First-principles data

- Ta<sub>4</sub>CN (space group C2/m): r2SCAN absorption of a small sphere in water (400 to 700 nm) 14 μm²/μm³, absorption of a small sphere in water (700 to 1350 nm) 6.2 μm²/μm³